First-principles data

Within SevenNet-l3i5 (machine-learned potential), Sr2Hg2As3 (space group C2/m) is found to have a lowest optical phonon at the zone centre (negative if imaginary) of 26.39 cm⁻¹.

HgB2C8N8 (space group P-3m1) was studied in PET-MAD-S 1.6+D3(BJ) (machine-learned potential), where its lowest optical phonon at the zone centre (negative if imaginary) equals 20.68 cm⁻¹.

Within BEEF-vdW, Mg2AgAlTe4 (space group I-42m) is found to have a lowest optical phonon at the zone centre (negative if imaginary) of 35.22 cm⁻¹.

Within PET-MAD-S 1.6 (machine-learned potential), Pd4Cd5 (space group C2/m) is found to have a lowest optical phonon at the zone centre (negative if imaginary) of 61.46 cm⁻¹.